{"compound": "CoFe2Pd", "space_group": "Cmmm, orthorhombic", "method": "PET-OMat-S (machine-learned potential)", "lowest zone-centre optic mode frequency (negative when imaginary) [1/cm]": 89.63}
{"compound": "Sb2TaNbS8", "system": "sheet, -0.5% biaxial strain in its plane", "method": "GGA-PBE", "lowest zone-centre optic mode frequency (negative when imaginary) [1/cm]": -34.43}
{"compound": "ordered W0.5Mo0.5", "space_group": "Cmmm, orthorhombic", "method": "r²SCAN", "lowest zone-centre optic mode frequency (negative when imaginary) [1/cm]": 142.4}
{"compound": "Cs2RbF3", "space_group": "I4/mmm", "system": "+2.4% biaxial strain in the (110) plane, other dimensions held", "method": "GGA-PBE", "lowest zone-centre optic mode frequency (negative when imaginary) [1/cm]": 36.48, "average ε_∞": 2.172}
{"compound": "SnGe2Si3N8", "space_group": "Pm", "system": "+1% uniaxial strain along [001]", "method": "GGA-PBE", "lowest zone-centre optic mode frequency (negative when imaginary) [1/cm]": 88.25, "average ε_∞": 5.001, "isotropically averaged refractive index n(λ → ∞)": 2.236}
{"compound": "GeO6SiZr", "space_group": "P2, monoclinic", "method": "rigid-ion Morse (force field)", "lowest zone-centre optic mode frequency (negative when imaginary) [1/cm]": -38.96}
{"compound": "Fe2Ge2MnPt", "space_group": "P3m1, trigonal", "method": "MACE-MPA-0 (machine-learned potential)", "lowest zone-centre optic mode frequency (negative when imaginary) [1/cm]": 44.36}
{"compound": "3R-MoSe2", "system": "(0001) in-plane biaxial strain of -3%", "method": "GFN1-xTB (tight binding)", "remark": "doubtful: it relaxed to a cell whose proportions differ from the given one's by over 8%", "lowest zone-centre optic mode frequency (negative when imaginary) [1/cm]": 136.8}